crystal  space group  case  theory  remark  result
NaBaIrH6  #216  neutral Na-on-Ir antisite (Na_Ir), supercell of 72 atoms  SCAN+rVV10  -  net magnetic moment of the simulation cell (spin only) 2 μ_B; largest atomic spin magnetic moment 0.129 μ_B
MnAt2  #12  neutral At monovacancy (V_At), supercell of 36 atoms  rVV10  doubtful  net magnetic moment of the simulation cell (spin only) 0.150 μ_B; largest atomic spin magnetic moment 4.457 μ_B
wolframite-type NiMoO4  #13  Li-on-Ni substitution (Li_Ni), 1 out of 4  r²SCAN+rVV10  not the ground state  net magnetic moment of the simulation cell (spin only) 5 μ_B; largest atomic spin magnetic moment 1.440 μ_B
Mg2TiO4  #91  Mn-on-Ti substitution (Mn_Ti), 1 out of 4  SOGGA  -  net magnetic moment of the simulation cell (spin only) 3.001 μ_B; largest atomic spin magnetic moment 2.743 μ_B
Ba2ZrMoO6  #139  neutral O monovacancy (V_O), supercell of 30 atoms  HISS  -  net magnetic moment of the simulation cell (spin only) 8 μ_B; largest atomic spin magnetic moment 1.708 μ_B
Na3GaI4  #139  Sn-on-Ga substitution (Sn_Ga), 1 out of 4  LDA  doubtful  net magnetic moment of the simulation cell (spin only) 0.333 μ_B; largest atomic spin magnetic moment 0.237 μ_B
Mn4CrO8  C2/m  Co substituting for Mn (site 2 of 3), 1 in 8  HSE12s  not the ground state  net magnetic moment of the simulation cell (spin only) 34 μ_B; largest atomic spin magnetic moment 4.399 μ_B
MgO  -  Rh-on-Mg substitution (Rh_Mg), 1 out of 27  BEEF-vdW  -  net magnetic moment of the simulation cell (spin only) 1 μ_B; largest atomic spin magnetic moment 0.755 μ_B
Sr3SeF3  R-3  O substituting for F, 1 in 12  r2SCAN  -  net magnetic moment of the simulation cell (spin only) 1 μ_B; largest atomic spin magnetic moment 0.022 μ_B
In2PSb  #6  neutral P monovacancy (V_P) (site 1 of 3), supercell of 24 atoms  HSE06  doubtful  net magnetic moment of the simulation cell (spin only) 0.000 μ_B; largest atomic spin magnetic moment 0.000 μ_B
CoPdNi2  #187  Fe-on-Pd substitution (Fe_Pd), 1 out of 9  r²SCAN+rVV10  doubtful  net magnetic moment of the simulation cell (spin only) 37.75 μ_B
ilmenite NiTiO3  -  Nb-on-Ti substitution (Nb_Ti), 1 out of 8  r²SCAN+rVV10  not the ground state  net magnetic moment of the simulation cell (spin only) 15 μ_B; largest atomic spin magnetic moment 1.635 μ_B